Computed values

formula & symmetry & theory & remark & result \\
\hline
Zr2MnRh & Cmmm & DFT-r2SCAN & - & density of states within about 0.4 eV of the Fermi level 0.443 states/eV per atom; energy relative to the P4/mmm order with 33% unlike pairs 24.84 meV/atom \\
monoclinic NbSe$_3$ & P2$_1$/m & r²SCAN+D3(BJ) & doubtful & density of states within about 0.4 eV of the Fermi level 0.289 states/eV per atom \\